DFT results

trigonal zinc tantalate (P-3) / NEVPT2 / position of the ³T_2(³F) band of Ni²⁺: 0.68 eV / Ni²⁺ ³A_2 → ³T_1(F) transition energy: 1.17 eV / Ni²⁺ ³A_2 → ³T_1(P) transition energy: 2.91 eV
cadmium metagermanate ilmenite (R-3) / NEVPT2 / position of the ³T_2(³F) band of Ni²⁺: 0.64 eV / Ni²⁺ ³A_2 → ³T_1(F) transition energy: 1.11 eV / Ni²⁺ ³A_2 → ³T_1(P) transition energy: 2.84 eV